Calculated properties

PBEsol run on GePH6F, atomically thin sheet (remark: doubtful) finished: EA = 2.9 eV
rev-vdW-DF2 run on Li5F3Cl2 [R-3m], at p = 6 GPa finished: computed lowest direct bandgap = 4.764 eV